Calculated properties

Q: What does PBEsol+DMFT give for Pb4MnSe2Te3 [I4mm] (+2.4% biaxial strain in the (001) plane) (remark: not the ground state)?
A: The largest lasting moment of a d shell in the paramagnet is 4.860 μB and the largest instantaneous moment of a d shell is 4.875 μB.

Task: estimate the DFT-HSE06 result for rubidium manganese trichloride (RbMnCl3) [P4/mbm] (spins parallel).
Answer: calculated band gap 3.6 eV

Task: estimate the r²SCAN-L result for PtAgIr6 [P4/mmm].
Answer: formation energy 0.3 eV per atom

Q: What does PET-OMat-S (machine-learned potential) give for Cs2CaMn2Te4 [C2/m] (+0.8% biaxial strain in the (010) plane)?
A: The volume is 38 Å³ per atom.